Relaxed structures from a DFT study of SiH3CH3 adsorbed on Si-terminated TaSi2(10-12) precovered with 7.9 Br per nm²

They can include metastable forms and reference structures, such as a clean host or a free molecule. Learned potentials proposed many of the starting structures, and made any amorphous part.

A slab (Br12CH6Si61Ta27), relaxed in rev-vdW-DF2 with the first 45 atoms held:
107
Lattice="14.3049 0 0 -4.6427 10.6756 0 0 0 27.5" pbc="T T F"
Si 10.787 1.638 6
Si 6.519 2.264 6.038
Si -0.298 5.197 6
Si 9.74 5.822 6.038
Si 2.923 8.755 6
Si -1.344 9.381 6.038
Si 13.721 0.529 6.488
Si 2.636 4.087 6.488
Si 5.857 7.646 6.488
Ta 8.317 0.564 6.88
Si 4.068 1.101 6.86
Ta 11.538 4.123 6.88
Si 7.289 4.66 6.86
Ta 0.454 7.681 6.88
Si 10.509 8.218 6.86
Ta 0.257 3.004 7.31
Ta 3.478 6.563 7.31
Ta 6.698 10.121 7.31
Ta 1.67 0.107 7.74
Ta 4.891 3.665 7.74
Ta 8.112 7.224 7.74
Si 9.069 3.049 7.759
Si -2.015 6.607 7.759
Si 1.205 10.166 7.759
Si 12.182 1.921 8.132
Si 1.098 5.48 8.132
Si 4.319 9.038 8.132
Si 6.761 2.045 8.581
Si 2.493 2.671 8.62
Si 9.981 5.604 8.581
Si 5.714 6.229 8.62
Si -1.103 9.162 8.581
Si 8.935 9.788 8.62
Si 9.695 0.936 9.069
Si -1.389 4.494 9.069
Si 1.831 8.053 9.069
Si 0.042 1.508 9.442
Si 3.263 5.067 9.442
Si 6.483 8.625 9.442
Ta 4.291 0.971 9.461
Ta 7.512 4.53 9.461
Ta 10.733 8.088 9.461
Ta 10.536 3.411 9.891
Ta -0.548 6.97 9.891
Ta 2.672 10.528 9.891
Ta 11.949 0.525 10.277
Si 5.06 3.455 10.317
Ta 0.854 4.09 10.314
Si 8.26 6.987 10.312
Ta 4.101 7.622 10.342
Si -2.768 10.6 10.341
Si 8.19 2.327 10.703
Si 11.333 5.859 10.66
Si 0.285 9.431 10.704
Si 2.702 2.44 11.128
Si 4.938 10.225 11.133
Si 12.802 3.108 11.159
Si 1.731 6.699 11.212
Si 9.129 9.574 11.194
Si 5.891 5.992 11.316
Si 5.695 1.334 11.717
Si -2.186 8.535 11.739
Si 8.874 4.908 11.824
Ta 6.767 8.556 11.945
Ta 0.277 1.451 12.027
Ta 3.493 4.9 11.983
Si -0.895 5.438 12.024
Si 2.448 8.998 12.063
Si 10.392 1.923 12.182
Ta 9.783 7.364 12.34
Ta 6.557 3.727 12.431
Ta 3.286 0.281 12.581
Ta 7.993 0.803 12.798
Ta 11.152 4.444 12.834
Si 12.223 0.309 12.855
Ta 0.053 7.942 12.889
Si 1.147 5.156 12.99
Si 4.476 8.122 12.973
Si -3.746 9.92 13.127
Si 4.179 2.721 13.196
Si 7.439 6.355 13.261
Si 0.995 10.268 13.487
Si -2.224 6.761 13.557
Si 12.782 2.565 13.721
Si 1.781 2.945 13.737
Si 8.879 3.126 13.72
Si 5.462 10.211 13.838
Br 3.918 6.288 14.347
Br 9.731 8.633 14.869
Br 5.596 3.345 15.006
Br -1.638 10.583 15.21
Br 6.939 0.216 15.288
Br 0.638 7.508 15.338
Br 11.601 5.41 15.441
Br 7.375 6.296 15.534
Br 12.909 1.996 15.925
Br 9.061 3.016 16.001
Br 1.942 3.331 15.983
Br 5.803 9.756 16.038
H 3.369 8.033 17.174
H 4.536 5.213 17.485
H 2.237 7.119 18.199
C 3.236 7.579 18.166
Si 4.568 6.302 18.509
H 5.926 6.927 18.479
H 3.267 8.385 18.914
H 4.37 5.679 19.852

A slab (Br12CH6Si61Ta27), relaxed in rev-vdW-DF2 with the first 45 atoms held:
107
Lattice="14.3049 0 0 -4.6427 10.6756 0 0 0 27.5" pbc="T T F"
Si 10.787 1.638 6
Si 6.519 2.264 6.038
Si -0.298 5.197 6
Si 9.74 5.822 6.038
Si 2.923 8.755 6
Si -1.344 9.381 6.038
Si 13.721 0.529 6.488
Si 2.636 4.087 6.488
Si 5.857 7.646 6.488
Ta 8.317 0.564 6.88
Si 4.068 1.101 6.86
Ta 11.538 4.123 6.88
Si 7.289 4.66 6.86
Ta 0.454 7.681 6.88
Si 10.509 8.218 6.86
Ta 0.257 3.004 7.31
Ta 3.478 6.563 7.31
Ta 6.698 10.121 7.31
Ta 1.67 0.107 7.74
Ta 4.891 3.665 7.74
Ta 8.112 7.224 7.74
Si 9.069 3.049 7.759
Si -2.015 6.607 7.759
Si 1.205 10.166 7.759
Si 12.182 1.921 8.132
Si 1.098 5.48 8.132
Si 4.319 9.038 8.132
Si 6.761 2.045 8.581
Si 2.493 2.671 8.62
Si 9.981 5.604 8.581
Si 5.714 6.229 8.62
Si -1.103 9.162 8.581
Si 8.935 9.788 8.62
Si 9.695 0.936 9.069
Si -1.389 4.494 9.069
Si 1.831 8.053 9.069
Si 0.042 1.508 9.442
Si 3.263 5.067 9.442
Si 6.483 8.625 9.442
Ta 4.291 0.971 9.461
Ta 7.512 4.53 9.461
Ta 10.733 8.088 9.461
Ta 10.536 3.411 9.891
Ta -0.548 6.97 9.891
Ta 2.672 10.528 9.891
Ta 11.95 0.518 10.272
Si 5.045 3.454 10.305
Ta 0.852 4.089 10.312
Si 8.262 7 10.316
Ta 4.098 7.62 10.336
Si -2.772 10.573 10.348
Si 8.182 2.313 10.694
Si 11.33 5.882 10.676
Si 0.272 9.433 10.699
Si 2.689 2.427 11.133
Si 4.938 10.21 11.126
Si 12.806 3.107 11.158
Si 1.729 6.679 11.198
Si 9.142 9.567 11.205
Si 5.881 6.006 11.307
Si 5.695 1.335 11.704
Si 8.86 4.908 11.75
Si -2.209 8.466 11.832
Ta 6.766 8.549 11.945
Ta 0.272 1.443 12.03
Ta 3.485 4.883 11.984
Si 2.444 8.988 12.045
Si 10.409 1.887 12.135
Si -0.922 5.462 12.06
Ta 6.508 3.747 12.419
Ta 9.748 7.347 12.393
Ta 3.299 0.248 12.557
Si 12.233 0.341 12.85
Ta 7.992 0.772 12.803
Ta 11.106 4.383 12.791
Ta 0.083 7.939 12.857
Si 1.13 5.159 12.992
Si 4.473 8.144 12.98
Si 4.16 2.69 13.198
Si -3.746 9.931 13.168
Si 7.401 6.331 13.276
Si 8.785 3.108 13.492
Si 0.997 10.28 13.47
Si 12.846 2.658 13.735
Si 1.759 2.955 13.737
Si -2.286 6.649 13.729
Si 5.486 10.232 13.837
Br 3.946 6.257 14.313
Br 9.482 8.721 14.83
Br 5.605 3.354 15.013
Br 0.895 7.548 15.226
Br -1.768 10.43 15.163
Br 6.946 0.234 15.29
Br 9.936 3.996 15.278
Br 7.238 6.365 15.563
Br 12.955 2.009 15.928
Br 1.974 3.289 15.988
Br -2.257 6.603 16.019
Br 5.795 9.851 16.059
H 3.511 7.941 17.186
H 4.547 5.068 17.535
H 2.285 7.047 18.118
C 3.297 7.474 18.159
Si 4.563 6.15 18.566
H 5.941 6.729 18.612
H 3.302 8.267 18.922
H 4.272 5.531 19.893

A slab (Br12CH6Si61Ta27), relaxed in rev-vdW-DF2 with the first 45 atoms held:
107
Lattice="14.3049 0 0 -4.6427 10.6756 0 0 0 27.5" pbc="T T F"
Si 10.787 1.638 6
Si 6.519 2.264 6.038
Si -0.298 5.197 6
Si 9.74 5.822 6.038
Si 2.923 8.755 6
Si -1.344 9.381 6.038
Si 13.721 0.529 6.488
Si 2.636 4.087 6.488
Si 5.857 7.646 6.488
Ta 8.317 0.564 6.88
Si 4.068 1.101 6.86
Ta 11.538 4.123 6.88
Si 7.289 4.66 6.86
Ta 0.454 7.681 6.88
Si 10.509 8.218 6.86
Ta 0.257 3.004 7.31
Ta 3.478 6.563 7.31
Ta 6.698 10.121 7.31
Ta 1.67 0.107 7.74
Ta 4.891 3.665 7.74
Ta 8.112 7.224 7.74
Si 9.069 3.049 7.759
Si -2.015 6.607 7.759
Si 1.205 10.166 7.759
Si 12.182 1.921 8.132
Si 1.098 5.48 8.132
Si 4.319 9.038 8.132
Si 6.761 2.045 8.581
Si 2.493 2.671 8.62
Si 9.981 5.604 8.581
Si 5.714 6.229 8.62
Si -1.103 9.162 8.581
Si 8.935 9.788 8.62
Si 9.695 0.936 9.069
Si -1.389 4.494 9.069
Si 1.831 8.053 9.069
Si 0.042 1.508 9.442
Si 3.263 5.067 9.442
Si 6.483 8.625 9.442
Ta 4.291 0.971 9.461
Ta 7.512 4.53 9.461
Ta 10.733 8.088 9.461
Ta 10.536 3.411 9.891
Ta -0.548 6.97 9.891
Ta 2.672 10.528 9.891
Ta 11.945 0.51 10.309
Si 5.052 3.436 10.306
Ta 0.855 4.075 10.301
Si 8.26 7.026 10.312
Ta 4.085 7.604 10.313
Si -2.779 10.572 10.348
Si 8.187 2.308 10.68
Si 11.361 5.895 10.666
Si 0.317 9.432 10.702
Si 2.699 2.423 11.124
Si 5.876 5.968 11.242
Si 1.697 6.66 11.217
Si 9.149 9.588 11.221
Si 4.903 10.21 11.161
Si 12.807 3.073 11.346
Si 5.704 1.326 11.664
Si 8.857 4.973 11.676
Si -2.213 8.494 11.759
Ta 0.357 1.419 12.026
Ta 3.479 4.886 11.983
Si -0.86 5.484 12.049
Ta 6.716 8.542 11.959
Si 10.385 1.976 12.119
Si 2.44 9.052 12.199
Ta 6.533 3.741 12.393
Ta 9.745 7.348 12.387
Ta 3.418 0.211 12.484
Ta 11.087 4.491 12.78
Ta 0.047 7.982 12.821
Ta 7.989 0.91 12.866
Si 4.413 7.829 12.857
Si 11.889 0.349 12.992
Si 4.131 2.65 13.18
Si 1.152 5.281 13.154
Si 7.392 6.29 13.24
Si -3.685 9.942 13.229
Si 8.834 3.301 13.564
Si 1.76 3.046 13.679
Si -2.296 6.76 13.671
Si 5.149 9.908 13.823
Si 1.07 10.329 13.779
H 6.827 0.858 14.279
Si 13.452 1.546 14.275
Br 4.104 6.102 14.356
Br 9.208 8.664 14.701
Br 12.407 3.607 14.944
Br 5.543 3.225 14.999
Br -2.028 10.198 15.001
Br 0.927 6.828 15.067
H 8.849 3.394 15.175
Si 8.65 1.654 15.376
Br 7.527 6.024 15.542
Br 1.981 3.258 15.974
Br -2.433 6.779 15.988
Br 5.376 9.076 15.964
Br 1.154 10.049 16.102
H 11.043 1.223 16.162
H 7.47 1.851 16.259
Br 13.715 0.84 16.412
C 10.102 1.597 16.571
H 10.256 2.616 16.959
H 9.806 0.948 17.407

A slab (Br12CH6Si61Ta27), relaxed in rev-vdW-DF2 with the first 45 atoms held:
107
Lattice="14.3049 0 0 -4.6427 10.6756 0 0 0 27.5" pbc="T T F"
Si 10.787 1.638 6
Si 6.519 2.264 6.038
Si -0.298 5.197 6
Si 9.74 5.822 6.038
Si 2.923 8.755 6
Si -1.344 9.381 6.038
Si 13.721 0.529 6.488
Si 2.636 4.087 6.488
Si 5.857 7.646 6.488
Ta 8.317 0.564 6.88
Si 4.068 1.101 6.86
Ta 11.538 4.123 6.88
Si 7.289 4.66 6.86
Ta 0.454 7.681 6.88
Si 10.509 8.218 6.86
Ta 0.257 3.004 7.31
Ta 3.478 6.563 7.31
Ta 6.698 10.121 7.31
Ta 1.67 0.107 7.74
Ta 4.891 3.665 7.74
Ta 8.112 7.224 7.74
Si 9.069 3.049 7.759
Si -2.015 6.607 7.759
Si 1.205 10.166 7.759
Si 12.182 1.921 8.132
Si 1.098 5.48 8.132
Si 4.319 9.038 8.132
Si 6.761 2.045 8.581
Si 2.493 2.671 8.62
Si 9.981 5.604 8.581
Si 5.714 6.229 8.62
Si -1.103 9.162 8.581
Si 8.935 9.788 8.62
Si 9.695 0.936 9.069
Si -1.389 4.494 9.069
Si 1.831 8.053 9.069
Si 0.042 1.508 9.442
Si 3.263 5.067 9.442
Si 6.483 8.625 9.442
Ta 4.291 0.971 9.461
Ta 7.512 4.53 9.461
Ta 10.733 8.088 9.461
Ta 10.536 3.411 9.891
Ta -0.548 6.97 9.891
Ta 2.672 10.528 9.891
Ta 11.937 0.532 10.313
Si 5.041 3.441 10.317
Ta 0.877 4.062 10.336
Si 8.313 7.014 10.347
Ta 4.087 7.635 10.272
Si -2.818 10.571 10.304
Si 8.11 2.324 10.676
Si 11.355 5.873 10.7
Si 0.319 9.43 10.694
Si 1.717 6.652 11.127
Si 9.128 9.543 11.131
Si 12.812 3.122 11.198
Si 5.92 6.007 11.204
Si 4.942 10.224 11.158
Si 2.66 2.448 11.306
Si 5.64 1.349 11.749
Si -2.169 8.451 11.704
Si 8.876 4.905 11.834
Ta 3.545 4.99 11.946
Ta 0.263 1.325 11.983
Si -0.776 5.431 12.046
Ta 6.713 8.56 12.03
Si 10.163 1.904 12.06
Si 2.544 9.005 12.135
Ta 3.288 0.19 12.418
Ta 6.528 3.788 12.394
Ta 9.739 7.364 12.558
Ta 7.886 0.826 12.79
Ta 0.129 7.891 12.803
Ta 11.169 4.381 12.861
Si 4.368 7.457 12.851
Si 12.214 1.604 12.995
Si 1.253 4.585 12.98
Si 7.337 6.372 13.163
Si -3.709 9.808 13.191
Si 4.179 2.771 13.277
Si -2.224 6.722 13.472
Si 0.922 10.227 13.495
Si 8.8 3.09 13.73
Si 4.981 9.774 13.735
Si 8.197 10.076 13.738
Si 2.263 6.673 13.84
Br 0.728 2.699 14.313
Br 6.27 5.164 14.831
Br -2.267 10.463 15.002
Br 11.989 3.995 15.231
Br 9.33 6.88 15.167
Br 6.724 0.442 15.272
Br -0.921 7.36 15.287
Br 4.028 2.802 15.572
Br 5.087 9.124 15.928
Br 8.832 3.044 16.019
Br 8.417 10.405 15.991
Br 2.558 6.288 16.061
H -0.15 9.792 17.363
H 2.251 1.232 17.789
C 2.459 0.547 18.625
H 5.192 1.093 18.563
H -2.888 10.38 18.558
Si -0.406 10.62 18.584
H 2.256 1.085 19.562
H -0.108 9.776 19.779

A slab (Br12CH6Si61Ta27), relaxed in rev-vdW-DF2 with the first 45 atoms held:
107
Lattice="14.3049 0 0 -4.6427 10.6756 0 0 0 27.5" pbc="T T F"
Si 10.787 1.638 6
Si 6.519 2.264 6.038
Si -0.298 5.197 6
Si 9.74 5.822 6.038
Si 2.923 8.755 6
Si -1.344 9.381 6.038
Si 13.721 0.529 6.488
Si 2.636 4.087 6.488
Si 5.857 7.646 6.488
Ta 8.317 0.564 6.88
Si 4.068 1.101 6.86
Ta 11.538 4.123 6.88
Si 7.289 4.66 6.86
Ta 0.454 7.681 6.88
Si 10.509 8.218 6.86
Ta 0.257 3.004 7.31
Ta 3.478 6.563 7.31
Ta 6.698 10.121 7.31
Ta 1.67 0.107 7.74
Ta 4.891 3.665 7.74
Ta 8.112 7.224 7.74
Si 9.069 3.049 7.759
Si -2.015 6.607 7.759
Si 1.205 10.166 7.759
Si 12.182 1.921 8.132
Si 1.098 5.48 8.132
Si 4.319 9.038 8.132
Si 6.761 2.045 8.581
Si 2.493 2.671 8.62
Si 9.981 5.604 8.581
Si 5.714 6.229 8.62
Si -1.103 9.162 8.581
Si 8.935 9.788 8.62
Si 9.695 0.936 9.069
Si -1.389 4.494 9.069
Si 1.831 8.053 9.069
Si 0.042 1.508 9.442
Si 3.263 5.067 9.442
Si 6.483 8.625 9.442
Ta 4.291 0.971 9.461
Ta 7.512 4.53 9.461
Ta 10.733 8.088 9.461
Ta 10.536 3.411 9.891
Ta -0.548 6.97 9.891
Ta 2.672 10.528 9.891
Ta 11.938 0.531 10.314
Si 5.039 3.428 10.312
Ta 0.88 4.063 10.342
Si 8.316 7.042 10.34
Ta 4.086 7.642 10.276
Si -2.804 10.572 10.317
Si 8.113 2.3 10.66
Si 11.369 5.872 10.704
Si 0.327 9.444 10.703
Si 1.718 6.666 11.133
Si 9.143 9.558 11.128
Si 12.814 3.139 11.214
Si 5.907 6.015 11.192
Si 4.938 10.225 11.159
Si 2.67 2.434 11.315
Si 8.899 4.975 11.738
Si -2.167 8.451 11.716
Si 5.653 1.349 11.824
Ta 3.546 4.997 11.945
Ta 0.272 1.341 11.984
Si 10.189 1.881 12.025
Ta 6.717 8.568 12.027
Si -0.772 5.44 12.062
Si 2.529 9.041 12.181
Ta 6.562 3.806 12.339
Ta 3.336 0.169 12.431
Ta 9.729 7.397 12.578
Ta 7.931 0.886 12.834
Ta 0.13 7.92 12.798
Ta 11.139 4.385 12.893
Si 4.359 7.426 12.855
Si 12.231 1.594 12.992
Si 1.255 4.564 12.973
Si 7.339 6.362 13.122
Si -3.686 9.837 13.195
Si 4.217 2.796 13.263
Si -2.224 6.711 13.486
Si 8.859 3.204 13.561
Si 4.917 9.682 13.72
Si 8.222 10.058 13.738
Si 1.016 10.243 13.72
Si 2.241 6.651 13.841
Br 0.699 2.731 14.347
Br 6.499 5.074 14.859
Br -2.267 10.461 15.008
Br 9.446 7.012 15.202
Br 11.73 3.947 15.339
Br -0.925 7.336 15.286
Br 8.372 1.853 15.439
Br 4.168 2.736 15.539
Br 5.035 9.112 15.927
Br 2.575 6.191 16.04
Br 1.201 10.13 16
Br 8.377 10.424 15.988
H 7.036 7.052 17.374
H 8.896 4.586 17.533
H 6.58 4.086 18.013
Si 7.754 4.908 18.442
C 7.338 6.738 18.384
H 8.206 7.347 18.676
H 6.512 6.971 19.073
H 8.126 4.496 19.828

A slab (Br12CH6Si61Ta27), relaxed in rev-vdW-DF2 with the first 45 atoms held:
107
Lattice="14.3049 0 0 -4.6427 10.6756 0 0 0 25" pbc="T T F"
Si 10.787 1.638 6
Si 6.519 2.264 6.038
Si -0.298 5.197 6
Si 9.74 5.822 6.038
Si 2.923 8.755 6
Si -1.344 9.381 6.038
Si 13.721 0.529 6.488
Si 2.636 4.087 6.488
Si 5.857 7.646 6.488
Ta 8.317 0.564 6.88
Si 4.068 1.101 6.86
Ta 11.538 4.123 6.88
Si 7.289 4.66 6.86
Ta 0.454 7.681 6.88
Si 10.509 8.218 6.86
Ta 0.257 3.004 7.31
Ta 3.478 6.563 7.31
Ta 6.698 10.121 7.31
Ta 1.67 0.107 7.74
Ta 4.891 3.665 7.74
Ta 8.112 7.224 7.74
Si 9.069 3.049 7.759
Si -2.015 6.607 7.759
Si 1.205 10.166 7.759
Si 12.182 1.921 8.132
Si 1.098 5.48 8.132
Si 4.319 9.038 8.132
Si 6.761 2.045 8.581
Si 2.493 2.671 8.62
Si 9.981 5.604 8.581
Si 5.714 6.229 8.62
Si -1.103 9.162 8.581
Si 8.935 9.788 8.62
Si 9.695 0.936 9.069
Si -1.389 4.494 9.069
Si 1.831 8.053 9.069
Si 0.042 1.508 9.442
Si 3.263 5.067 9.442
Si 6.483 8.625 9.442
Ta 4.291 0.971 9.461
Ta 7.512 4.53 9.461
Ta 10.733 8.088 9.461
Ta 10.536 3.411 9.891
Ta -0.548 6.97 9.891
Ta 2.672 10.528 9.891
Ta 11.945 0.518 10.31
Si 5.052 3.439 10.307
Ta 0.857 4.074 10.302
Si 8.264 7.023 10.311
Ta 4.087 7.604 10.318
Si -2.784 10.571 10.343
Si 8.191 2.318 10.699
Si 11.357 5.886 10.664
Si 0.319 9.434 10.694
Si 2.695 2.422 11.118
Si 1.695 6.663 11.222
Si 9.15 9.584 11.218
Si 4.898 10.231 11.178
Si 5.879 5.97 11.252
Si 12.803 3.084 11.361
Si 5.724 1.33 11.696
Si 8.851 4.954 11.671
Si -2.22 8.486 11.759
Ta 0.347 1.416 12.027
Ta 3.479 4.888 11.984
Ta 6.723 8.546 11.959
Si 10.404 1.988 12.136
Si -0.867 5.487 12.055
Si 2.462 9.037 12.187
Ta 6.545 3.746 12.392
Ta 9.744 7.344 12.392
Ta 3.409 0.201 12.456
Ta 11.075 4.497 12.796
Ta 0.045 8.005 12.825
Ta 8.008 0.925 12.903
Si 4.433 7.833 12.869
Si 11.936 0.365 12.973
Si 4.126 2.642 13.154
Si 1.149 5.278 13.158
Si -3.686 9.945 13.229
Si 7.406 6.286 13.252
Si 8.873 3.341 13.559
Si 1.761 3.044 13.68
Si -2.303 6.768 13.687
Si 1.111 10.325 13.733
Si 5.199 9.924 13.811
Si 13.462 1.586 14.286
Br 4.111 6.093 14.359
Br 9.214 8.664 14.705
H 7.692 0.862 14.775
Br 5.585 3.164 14.978
Br 12.447 3.643 14.958
Br -2.019 10.213 14.984
Br 0.949 6.848 15.06
H 8.442 3.41 15.418
Br 7.478 6.055 15.563
Si 8.447 1.902 15.781
H 10.909 1.348 15.937
Br 1.993 3.235 15.975
Br -2.41 6.818 16.008
Br 5.381 9.121 15.968
Br 1.135 10.107 16.047
Br 13.68 0.842 16.414
C 10.099 1.658 16.602
H 7.373 1.781 16.804
H 10.362 2.637 17.037
H 10.011 0.92 17.408
